## clean (001) surface of silicon with 2×1 periodicity, reaction SiH3Cl(g) → SiH2Cl* + H* (dissociative adsorption) at the two atoms of one dimer (bare Si and bare Si), slab model with a 2.36 nm² lateral cell
r²SCAN+rVV10 results
R(Si-Si) in the transition-state geometry, new bond: 2.67 Å
TS distance between the H and Si atoms that become bonded: 1.61 Å
transition-state interatomic distance of the Si–H bond broken in the reaction: 1.69 Å
lower bound on ν_imag at the transition state: 68 cm-1